Simulation summary

| compound | space group | case | method | result |
|---|---|---|---|---|
| tetragonal Co6MoTa | P4/mmm, tetragonal | pressurized to 5 GPa | DFT-PBE | calculated band gap 0.00 eV |
| CsInZr2O6 | P4/mmm | - | SevenNet-l3i5 (machine-learned potential) | formation enthalpy -2.27 eV per atom |